Simulation summary

Compound, Symmetry, System, Method, Remark, Electron effective mass [m_e]
Al₂SiO₅, Cmcm, -, optB86b-vdW, -, 0.42
calcium tin sulfide (CaSn₂S₅), Pmmn, "two-dimensional (2D) nanosheet, 3-layer", N12, -, 0.31
actinium gallium fluoride (AcGaF₆), R3̄m, -, r2SCAN+D4, -, 0.48
InAg₂BS₄, I4̄, -, HSE06 hybrid DFT, -, 0.21
K2LiRhH6, Fm-3m, -, mBEEF, -, 0.64
strontium yttrium lutetium fluoride (SrYLuF₈), C2, -, TASK, -, 2.95
cesium rubidium osmium oxide (CsRbOsO₄), I4̄, -, mBEEF, -, 3.61
hafnium germanate (HfGeO₄), P4/nbm, -, DFT (PBEsol), doubtful, 0.66
Al₂Cu₂TeSeS₂, P1, -, r2SCAN meta-GGA, -, 0.23
zinc aluminum gallium selenide (ZnAlGaSe₄), Imma, -, DFT-LDA, -, 0.17
W2Mo3S6Se4, Cm, "sheet, 1 layer", GLLB-SC, -, 0.44
CdMgSeTe, R3m, -, DFT-LDA, -, 0.11
Pt₂Sn₂SSe₇, Cm, "two-dimensional (2D) nanosheet, 2-layer", HSE03, -, 0.60
TaSe₂H, R3m, -, rev-vdW-DF2, -, 0.56
magnesium lead sulfide (MgPb₂S₃), Immm, -, r2SCAN meta-GGA, -, 0.27
AgScKFrCl₆, F4̄3m, -, DFT (PBEsol), doubtful, 2.51
Ga₄Se₃S, C2/m, -, r2SCAN+D3(BJ), doubtful, 0.21
rubidium potassium cadmium phosphide (Rb₂K₂CdP₂), R3̄m, -, HSE06 hybrid DFT, -, 0.27
aluminum thiophosphate (AlPS₄), C2/m, "two-dimensional (2D) nanosheet, 1-layer", rVV10, -, 0.49
AuAgC₂N₂S₂, Cc, -, DFT (PBEsol), -, 0.61
SrCuO6I, P312, -, DFT (PBEsol), -, 2.01
CdNaPS₄, I4̄, -, TASK, -, 3.02
potassium lithium telluride (KLiTe), P4/nmm, -, optB88-vdW, -, 0.22
Sr2SnP2, Cmc21, -, DFT-LDA, -, 0.30
Zn₅Te₃Se₂, C2, -, DFT (PBEsol), -, 0.08
hafnium zirconium selenide (Hf₂ZrSe₆), C2/m, "two-dimensional (2D) nanosheet, 2-layer", rev-vdW-DF2, doubtful, 0.35
Mg2Zn8Se2TeS7, Pm, -, DFT (PBEsol), -, 0.15
Na₂SeS, P6₃mc, -, PBEsol+D3, -, 0.35
Ir₂P₃N, P2₁, -, DFT-LDA, -, 1.34
boron subphosphide (B₆P), R3̄m, -, PBEsol+D3, -, 0.37
PdK₂F₃Br, Amm2, -, HSE06 hybrid DFT, -, 1.26
strontium calcium hafnium oxide (Sr₃Ca₃HfO₈), C2/m, -, mBJ, -, 0.84